First-principles data

Compound, Space group, System, Theory, Remark, Result, experiment
W2Mo2SeTe7, "P3m1, trigonal", "neutral Mo vacancy (site 2 of 2), 36 atoms per supercell, pure elements as reference", rev-vdW-DF2, -, defect formation enthalpy ΔHf 3.35 eV, -
Ni2ZnGa, P4/mmm, -, DFT (PBEsol), -, c13 169.5 GPa; c33 176.0 GPa; c44 111.6 GPa; ν_VRH 0.394, -
palladium ditelluride (PdTe2), "Pa-3, cubic", "Pd-site Co, 1 of 8 replaced", SevenNet-l3i5 (machine-learned potential), -, ΔE_sub 0.31 eV, -
Ta2Ag3W3, R-3m, -, DFT (PBE), -, ΔEf 0.76 eV per atom, -
Hf5ZrN6, "P-6m2, hexagonal", "N-site B (site 1 of 3), B doping level: 16.7%", DFT (r2SCAN), -, average DOS within approximately ±0.4 eV of the Fermi level 0.323 states/eV per atom, -
SnGeSe2, "P2_1/m, monoclinic", -, rev-vdW-DF2, -, mean spacing of neighbouring layers 11.43 Å, -
R8 Si, R-3, "(10-11) surface, 19.8 Å film, hydrogen-capped", hybrid DFT (HSE06), -, computed direct band gap 1.009 eV, bulk Si (Fd-3m): smallest direct gap = 3.37 eV (298 K)
ZrSn3S8, P-3m1, -, DFT (r2SCAN), doubtful: it includes the strain energy of another functional's geometry, ΔEf -0.77 eV per atom, -